Calculated properties

Compound & Case & Theory & Remark & Segregation energy from a substitutional site in bulk NiSi2 (negative if bound) (most stable site) [eV] \\
\hline
Ti replacing Si at the Σ5 (310) symmetric tilt boundary about [001] in fluorite-structured NiSi$_2$ & solute coverage of one atom per 0.92 nm² & PBEsol & not checked against measurements; the solute relaxes over 1 Å off that site & -0.75 \\
Mn replacing Si at the NiSi$_2$(111)/TiN(111) coincidence interface (Si-terminated NiSi$_2$, Ti-terminated TiN) & interfacial solute density of one atom per 0.88 nm², 7:12 surface cells in coincidence at 10.9°, TiN side strained by -2.8% and -2.8% & PBEsol & not checked against measurements; an idealized interface, with no sites tried inside the TiN; the solute relaxes over 1 Å off that site & -0.11 \\